amorphous mixed oxide of indium, gallium and zinc in the atomic proportions 1:3:6, metal atom (of those within 4 Å) whose 1s level changes most at interstitial H (charge +1); LAK ΔSCF on r2SCAN geometries (remark: not checked against measurements; a learned potential made the glass; without the cell's charged background, about 0.2 eV higher per unit of positive charge; some sites aren't minima in HSE06; some sites include a lasting rearrangement of the glass); Zn 2p BE shift vs. the defect-free film's Zn mean (average of 22 Zn sites): 0.31 eV; Zn 2p XPS binding-energy shift from the element's average in the defect-free film (lowest of 22 sites occupied by Zn): -0.33 eV; highest Zn 2p core-level shift among 22 Zn sites, relative to the mean Zn 2p binding energy of the defect-free film: 1.15 eV; mean Zn 2p binding energy of the 4 sites bound to 3 O minus that of all Zn atoms in the defect-free film: 0.66 eV; mean Zn 2p binding energy of the 15 sites bound to 4 O minus that of all Zn atoms in the defect-free film: 0.28 eV; mean Zn 2p binding energy of the 3 sites bound to 5 O minus that of all Zn atoms in the defect-free film: 0.00 eV
silanol-terminated SiO2 (α-cristobalite, (101) face) with 4.9 single ≡Si–OH sites per nm², Sb atom (in a molecule with no bond to the surface; bonded to 3 O) of intact adsorbed Sb(OEt)3, surface coverage 0.61 nm⁻²; PBEsol ΔSCF on r2SCAN+rVV10 geometries (remark: its lab check passed, but had no case like this; its calibration, in a metal, may not carry over; less sure, as electrons probably drifted into a level that the hole pulls down); Sb 3d5/2 core-level binding energy (CLBE, from the surface's pre-adsorption vacuum level, aligned to one measured peak): 535.85 eV
Pca2_1 HfO2(001) ferroelectric capacitor with CoAl(110) top and bottom electrodes in short circuit, 8 cation monolayers, single-domain state, abrupt contacts to CsCl-type CoAl strained onto the film, P defined relative to centrosymmetric cubic fluorite; r2SCAN+rVV10 (remark: the same calculation in HSE06 missed its lab check; the electrode is strained by up to 7.3%); EF − EV at the interface that the polarisation points towards: 2.15 eV
beryllium-doped ZnO, hexagonal BN-like polymorph with planarity enforced, 25% cation-site doping, in-plane cell vectors of the wurtzite phase's (0001) plane scaled by 0% biaxial strain, one special quasi-random Zn36Be12O48 cell; r2SCAN+rVV10 (remark: not checked against measurements); energy difference from the wurtzite film, E − E_film(wurtzite): 235.4 meV per formula unit
O monomer on Hf(0001); transition-state theory on PBEsol (remark: the same calculation in r2SCAN+rVV10 missed its lab check on barriers); rate constant k_hop(25 °C) per path, easiest direction: 0.044 s⁻¹; rate constant k_hop(100 °C) per path, easiest direction: 32 s⁻¹; rate constant k_hop(250 °C) per path, easiest direction: 61000 s⁻¹; rate constant k_hop(400 °C) per path, easiest direction: 4e+06 s⁻¹
gaseous GeHMe2, name: hydridodimethylgermanium; binary-encounter-Bethe (BEB) theory on G0W0 levels//ωB97X-D3(BJ) (remark: not checked against measurements); total EI cross section (8 eV): 0.0226 Å²; total EI cross section (10 eV): 0.374 Å²; total EI cross section (12 eV): 0.896 Å²; total EI cross section (15 eV): 2.14 Å²; total EI cross section (20 eV): 4.82 Å²; total EI cross section (30 eV): 8.31 Å²
cubic gallium arsenide (GaAs) (F-43m), nickel interstitial at the Ga-core 90-degree Shockley partial, Burgers vector 1/6⟨112⟩, line along ⟨110⟩, glide plane (111), core structure: glide set, with the double-period reconstruction, one defect per 16.0 Å of line; HSE06 on r2SCAN geometries (remark: the same calculation in r2SCAN missed its lab check in Si; includes the potential of a charged line, which depends on the cell); dislocation binding energy for a Fermi level 0.45 eV above the valence band maximum, positive if attractive: 1.24 eV; dislocation binding energy for a Fermi level 1.19 eV above the valence band maximum, positive if attractive: 0.60 eV
diamond cubic silicon (Fd-3m), magnesium interstitial, charge +1, spin 1/2, about Td symmetry, nucleus: Si with 4 Si at 2.34 to 2.44 Å and 1 Mg at 2.50 Å, 2.5 Å from the atom with the most spin, mean of 4 alike; DD-PBE0 on HSE06 geometries (remark: probably depends on the cell's size; sensitive to the k-mesh; the isotropic part lacks core polarization); isotropic HFCC of ²⁹Si: -32.5 MHz; ²⁹Si anisotropic HFCC A_aniso (A∥ = A_iso + 2A_aniso): 0.30 MHz
a-InGaO (In:Ga = 1:1), Ga atom (neighbours O at 1.79, 1.83 and 1.84 Å; nearest metal Ga at 2.75 Å; 2.03 Å from the defect) at an O vacancy holding one H (charge 0; as H on metal; the missing O was bonded to 1 In and 2 Ga; nearest metals Ga at 2.0 Å, Ga at 2.3 Å, In at 2.4 Å, In at 2.7 Å and In at 3.5 Å); LAK on r2SCAN geometries (remark: not checked against measurements; a learned potential made the glass; the isotropic part lacks core polarization; this form is never the stable one in HSE06); A_iso(⁶⁹Ga): 671 MHz; ⁶⁹Ga hyperfine tensor principal component with the smallest absolute value: 611 MHz; principal value of A(⁶⁹Ga) with the second-largest magnitude: 619 MHz; ⁶⁹Ga hyperfine coupling Azz (largest-magnitude principal value): 782 MHz
α-quartz GeO2 (P3121), Mg migration by the interstitial mechanism, path: the lowest for long-range travel along one line, charge +2; GGA-PBEsol (remark: not checked against measurements); barrier height for migration: 0.13 eV
clean, distorted cubic TaN(100) surface, surface N atom (bonded to 2 Ta, and to Si of the adsorbate; 0.9 Å above the adsorbate-free surface's top heavy atom) beside reacted SiH3 (split into SiH (on N and Ta) and 2 × H (on Ta)), surface coverage 0.65 nm⁻²; r2SCAN+rVV10 (remark: the thin slab distorts; the surface is metastable, as it has a lower form; other products may be lower); bonded N–Ta distance: 2.00 Å; d(N–Si_ads): 1.77 Å
magnesium and tungsten co-doped zinc blende AlN, 6.25 at.% Mg and 2.08 at.% W on the cation sublattice, σ = 0, single SQS configuration, Al44Mg3WN48; GGA-PBEsol (remark: not checked against measurements); a-axis length: 4.405 Å
monoclinic hafnium oxide (P2_1/c), lutetium–vacancy defect pair (Lu_Hf–V_O), O site with Hf coordination number 3 and average bond distance 2.08 Å, supercell moment 0 μB for charge +1, 1 μB for charge 0, metastable atomic arrangement for charge 0; HISS (remark: such values missed their lab check); vertical photoluminescence energy for electron capture at charge +1: 0.58 eV; vertical excitation energy from the defect level to the CBM, initial charge state 0: 3.38 eV
La in place of Hf at the 180° domain wall on (010) in polar orthorhombic (Pca21) HfO2, with the tetragonal pattern reversed and the polar layers in register, which is locally Pbca, at +1% biaxial strain across the polar axis, charge -1, defect at (0, 0, 0) of the non-polar parent's cell, one defect per 53 Å² of wall, wall moving with oxygen crossing the cation plane; PBEsol on r2SCAN+rVV10 geometries (remark: not checked against measurements; uncorrected for its images' field, which can attract the wall); energy barrier for the domain wall to step through the defect in the easier direction: 0.816 eV; Ea for the wall step through the defect, harder direction: 0.888 eV; ΔE_barrier for the DW to pass the defect, overall, easier direction: 0.937 eV; overall activation energy for the domain wall to cross the defect, harder direction: 1.017 eV
reactant-side complex along the gas-phase abstraction path from Zn(C2H5)2 + NH2 to Zn(C2H4)(C2H5) + NH3, total electron spin 1/2; r2SCAN-D4//ωB97X-D3(BJ) (remark: not checked against measurements); enthalpy change from the free reactants at 298 K: -105.5 kJ/mol
wurtzite-phase Al0.86B0.14N (0001) layer between two grounded W-terminated WN (0001) contacts, 8 cation layers, ordered alloy with the minority cation in zigzag chains, NiAs-structure WN electrodes strained to the film's in-plane lattice, single domain; r2SCAN+rVV10 (remark: not checked against measurements; the electrode is strained by up to 5.5%; an interface reacted); out-of-plane internal field E_int in the film (positive if parallel to the polarization): 1.7 MV/cm